First-principles data

According to PET-OMat-S (machine-learned potential), Ce4Pt3GeIn2 [Amm2] (remark: without LO-TO splitting) has a highest zone-center phonon of 180 cm⁻¹.
At the r2SCAN meta-GGA level, Rh6Cu3AlIn2 [C2/m] (remark: without LO-TO splitting) shows a highest zone-center phonon of 344 cm⁻¹.
At the PET-MAD-S 1.6 (machine-learned potential) level, RuCu3Al3 [R3m] (remark: without LO-TO splitting) shows a highest zone-center phonon of 379 cm⁻¹.
According to PET-OMat-S (machine-learned potential), LaCoNb2O7Cl [P4/mmm] (remark: without LO-TO splitting) has a highest zone-center phonon of 958 cm⁻¹.
At the PET-MAD-S 1.6 (machine-learned potential) level, MgBeZn3Se5 [Imm2] (remark: without LO-TO splitting) shows a highest zone-center phonon of 502 cm⁻¹.
At the PET-OMat-S (machine-learned potential) level, Pd6Cu2Zn [Fmmm] (remark: without LO-TO splitting) shows a highest zone-center phonon of 210 cm⁻¹.
According to MACE-MPA-0 (machine-learned potential), Bi3O4I [P4/mmm] (remark: without LO-TO splitting) has a highest zone-center phonon of 468 cm⁻¹.
According to MACE-MPA-0 (machine-learned potential), VNi2Ga [P4/mmm] (remark: without LO-TO splitting) has a highest zone-center phonon of 225 cm⁻¹.
At the DFT (PBEsol) level, YRhH6 [R-3m] (remark: without LO-TO splitting) shows a highest zone-center phonon of 2001 cm⁻¹.
According to DFT (PBEsol), KNaSe [P4/nmm] (remark: without LO-TO splitting) has a highest zone-center phonon of 209 cm⁻¹.
According to PET-OMAD-S (machine-learned potential), CaMgPd2Si2 [P-3m1] (remark: without LO-TO splitting) has a highest zone-center phonon of 323 cm⁻¹.
According to DFT (PBEsol), MnGe3SSe3 [Cm] (remark: not the ground state; without LO-TO splitting) has a highest zone-center phonon of 200 cm⁻¹.